Computed values

crystal & space group & case & theory & result \\
\hline
cubic Li-Sc-Pd compound Li$_3$ScPd$_4$ & Im-3m, #229 & - & PET-OMAD-S (machine-learned potential) & formation energy -0.6 eV per atom \\
hexagonal titanium sulfide Ti$_2$S & P6$_3$/mmc, #194 & at the lattice parameters of Hf$_2$S & DFT-r2SCAN & mean distance to the nearest neighbour 2.613 Å; mean distance from the Ti site to its 3 nearest neighbours 2.613 Å \\